Calculations on V substituting for Cu in Cu2HgSnTe4 in I-42m (1 in 8) with r²SCAN+D3(BJ)-ATM (remark: doubtful) yield a substitution energy of 0.53 eV.